{"compound": "gaseous BiH2(SH)", "method": "PBE0-D3(BJ)", "r(Bi-H) between the central atom and the ligand [Å]": 1.789, "r(Bi-S) between the central atom and the ligand [Å]": 2.521, "IAO partial charge of the central Bi atom [e]": 0.47, "net atomic charge of the central bismuth atom by Bader partitioning [e]": 0.95}